According to HSE06+D3, Pt2SBr2 in I-4m2, No. 119 has a calculated energy band gap of 2.02 eV.